DFT results

CoGe2 [Cmce] by DFT (r2SCAN) -> density of states within about 0.4 eV of the Fermi energy 0.386 states/eV per atom
In₄Ga₃N₃Sb₄ [Cm], at 1.5 GPa by DFT (LDA) -> density of states within about 0.4 eV of the Fermi energy 0.148 states/eV per atom
RuCoPd₂Si₈ [P4mm], -1.5% biaxial strain in the (001) plane by WC -> density of states within about 0.4 eV of the Fermi energy 0.301 states/eV per atom
WVSn₂S₈ [C2/m], +1.5% uniaxial strain along [010] by DFT (LDA) -> density of states within about 0.4 eV of the Fermi energy 0.465 states/eV per atom
ZrHf7Si8 [Pmmm], on the lattice of ZrTi7Si8 by DFT (LDA) -> density of states within about 0.4 eV of the Fermi energy 0.381 states/eV per atom
pyrite-type NiAs2 [Pa-3] by DFT (PBE) -> density of states within about 0.4 eV of the Fermi energy 0.261 states/eV per atom
GeGaSb₃Te₇ [P3m1] by TPSS -> density of states within about 0.4 eV of the Fermi energy 0.263 states/eV per atom
Fe₂B [I4/mcm], no spin by DFT (LDA) (remark: doubtful) -> density of states within about 0.4 eV of the Fermi energy 1.581 states/eV per atom
Hf₅ZrN₆ [C2/m] by WC -> density of states within about 0.4 eV of the Fermi energy 0.297 states/eV per atom
Pb₂Si₆C₇Ge [P3m1], -2.4% biaxial strain in the (0001) plane by rVV10 -> density of states within about 0.4 eV of the Fermi energy 0.156 states/eV per atom
TiTa2NbCo8 [R3m] by DFT (PBE) -> density of states within about 0.4 eV of the Fermi energy 1.399 states/eV per atom, spin polarisation near the Fermi level -9.36 %, largest local spin magnetic moment μ_spin 0.353 μB
CsFeSe₂ [Immm], no spin by DFT (PBE) (remark: doubtful) -> density of states within about 0.4 eV of the Fermi energy 0.998 states/eV per atom, energy relative to the ferromagnetically initialized state 257.2 meV per Fe atom